First-principles data

Compound, Space group, System, Functional, Result
U2V2O11, P2_1/c, -, DFT-r2SCAN, "κL along the highest-κ direction at 300 K (r2SCAN, BTE) 1.68 W/(m·K)"
ordered Mg0.25Cd0.5Zn0.25Te, I-4, -, r2SCAN+rVV10, "κL along the highest-κ direction at 300 K (r2SCAN, BTE) 4.85 W/(m·K)"
MgGeO3 ilmenite, -, temperature: 300, DFT-r2SCAN, "κL along the highest-κ direction at 300 K (r2SCAN, BTE) 18.12 W/(m·K); r2SCAN-BTE orientationally averaged lattice thermal conductivity at 300 K in the isotopically pure limit 17.44 W/(m·K); Γ_4ph/Γ_total of heat-carrying phonons at 300 K (r2SCAN, BTE) 2.8 %; phonon MFP at 50% of cumulative κL at 300 K from the Boltzmann transport equation with r2SCAN 66.3 nm; κ_lat along the a axis at 300 K from the phonon Boltzmann equation in r2SCAN 18.12 W/(m·K); lattice thermal conductivity along the b axis at 300 K (BTE, r2SCAN) 18.12 W/(m·K)"
ordered MgTe0.25S0.75, R3m, -, r2SCAN+rVV10, "κL along the highest-κ direction at 300 K (r2SCAN, BTE) 14.97 W/(m·K)"